First-principles data

* monoclinic MgAg3 (C2/m): r2SCAN+SOC density of states N(E) averaged over approximately EF ± 0.4 eV 0.252 states/eV per atom
* RhAl3 (P42/mnm), Fe substituting for Rh, 1 in 8: HSE06 density of states N(E) averaged over approximately EF ± 0.4 eV 0.207 states/eV per atom
* CaCu2As2 (Cmme), Co substituting for Cu (5-fold site), 1 in 12: PBEsol density of states N(E) averaged over approximately EF ± 0.4 eV 0.319 states/eV per atom
* tetragonal Mn4Ni3Pd (I4/mmm): PBEsol density of states N(E) averaged over approximately EF ± 0.4 eV 0.710 states/eV per atom, DOS spin polarization near EF -41.90 %, largest on-site spin moment 3.549 μ_B, magnetocrystalline anisotropy K per atom (K > 0 for an easy axis) -0.016 meV per atom, uniaxial magnetocrystalline anisotropy constant Ku (positive for easy axis) -0.201 MJ/m³, orbital moment m_orb of the most strongly magnetic element 0.011 μ_B
* cubic V6IrGa (Pm-3), neutral antisite vanadium on the Ir sublattice, 32-site supercell: HSEsol density of states N(E) averaged over approximately EF ± 0.4 eV 0.642 states/eV per atom
* rhombohedral YPt4Ga2Al (R-3m), Si-on-Al substitution, substituted fraction x = 1/4: LDA density of states N(E) averaged over approximately EF ± 0.4 eV 0.308 states/eV per atom
* Ti2GaN (P63/mmc), Cr substituting for Ga, 1 in 8: PBEsol density of states N(E) averaged over approximately EF ± 0.4 eV 0.474 states/eV per atom, DOS spin polarization near EF -6.20 %, total magnetic moment per cell 2.678 μ_B, largest on-site spin moment 2.876 μ_B
* orthorhombic K3Ag2F7 (Ccce), Cu-on-Ag substitution, substituted fraction x = 1/4: PBEsol density of states N(E) averaged over approximately EF ± 0.4 eV 0.245 states/eV per atom, DOS spin polarization near EF -0.81 %
* tetragonal Sr2Pd4In3Ga (P-4m2): PBEsol density of states N(E) averaged over approximately EF ± 0.4 eV 0.494 states/eV per atom
* HfVS2Se2, neutral Hf monovacancy in a sheet, 36-site supercell: LDA density of states N(E) averaged over approximately EF ± 0.4 eV 0.406 states/eV per atom, total magnetic moment per cell 0.046 μ_B, largest on-site spin moment 0.040 μ_B
* 211 MAX phase Ti2AlC: r²SCAN density of states N(E) averaged over approximately EF ± 0.4 eV 0.364 states/eV per atom
* tetragonal Mg9In4 (I4/m), Ca-on-Mg substitution (site 3 of 3), substituted fraction x = 1/27: HSE12s density of states N(E) averaged over approximately EF ± 0.4 eV 0.358 states/eV per atom